{"compound": "Si4CGe3", "space_group": "#160", "system": "substitutional aluminum on the silicon site (AlSi) (site 1 of 4), 6.25% Al substitution", "method": "optB86b-vdW", "density of states within about 0.4 eV of the Fermi level [states/eV per atom]": 0.131}
{"compound": "Li4CaMgSi2", "space_group": "R3m", "system": "neutral Mg vacancy, 32-atom cell", "method": "DFT-PBEsol", "density of states within about 0.4 eV of the Fermi level [states/eV per atom]": 0.268}
{"compound": "titanium tungsten oxide TiWO4", "space_group": "#7", "method": "DFT (LDA)", "density of states within about 0.4 eV of the Fermi level [states/eV per atom]": 0.495}
{"compound": "NbSSe", "space_group": "#187", "system": "neutral sulfur on the selenium site (SSe), 24-atom supercell", "method": "DFT (LDA)", "remark": "doubtful", "density of states within about 0.4 eV of the Fermi level [states/eV per atom]": 0.701}